DFT results

LaZnSi3 [I-4m2, No. 119] by MACE-MPA-0 (machine-learned potential) => volume 19 Å^3/atom
ordered Hg0.75Cd0.25Se [R3m, No. 160] by PBEsol => volume 29 Å^3/atom
Ga2B4As3Sb3 [P3m1, No. 156], -1% equibiaxial strain in (0001) by HSE06 => volume 18 Å^3/atom
MgZr3Pt2AuAl2 [Amm2, No. 38] by PET-OMat-S (machine-learned potential) => volume 19 Å^3/atom